Computed values

Crystal; Case; Functional; Remark; Surface stress f along the 7.32 Å cell axis (f > 0 for tension) [N/m]; Surface stress f_⊥ (perpendicular to the 7.32 Å cell edge, positive for tension) [N/m]; Unsigned shear surface stress along the cell's 7.32 Å side [N/m]
free-standing (211) slab of antipolar orthorhombic (Pbca) ZrO2 with 3 cation layers; indices in the a, b, c = 10.1, 5.3, 5.1 Å setting, adsorbate-free; r2SCAN+rVV10; not checked against measurements; 3.53; 3.66; 0.13